Simulation summary

- amorphous In-Ga-Zn-O (In:Ga:Zn = 5:1:3), In atom (bonded to 5 O; 2.56 Å from the defect) at interstitial H (charge +1; as a hydroxyl; nearest metals In at 2.5 Å, In at 2.6 Å, In at 2.7 Å, In at 2.7 Å and In at 3.0 Å): r2SCAN (remark: not checked against measurements; a learned potential made the glass; without the cell's charged background, about 0.2 eV higher per unit of positive charge; with the core hole its sign may differ) initial-state ΔBE(In 1s) vs. the In mean in the defect-free film 0.50 eV, initial-state ΔBE(In 1s) vs. the same atom without the defect 0.02 eV